Computed values

1. GaCd2CuS4 [I-42m, #121], -0.5% uniaxial strain along [001]: r2SCAN mean electron effective mass 0.15 electron masses
2. RuAsSe [P21]: r2SCAN (remark: doubtful) mean electron effective mass 0.73 electron masses